Computed values

formula & symmetry & system & functional & result & observed \\
\hline
face-centered cubic Rh & - & - & DFT (PBEsol) & unit-cell edge length a 3.779 Å; density 12.66 g/cm^3; average distance from each atom to its closest neighbor 2.672 Å; average distance between Rh and its 12 nearest neighbours 2.672 Å & a = 3.803 Å (296 K, X-ray diffraction), density = 12450 kg/m³ (300 K) \\
KNaTe(001) slab & Pnma & 18.7-Å-thick slab & DFT (PBE) & computed lowest direct band-gap energy E_dir 1.810 eV & - \\
SnPtS2Se2 & C2/m & sheet, 1 layer & vdW-DF2 & cleavage energy E_cl 0.33 J/m² & - \\
SrMgHfTiO6 & Pmm2 & - & DFT (PBEsol) & atomic volume 13.0 A^3/atom & - \\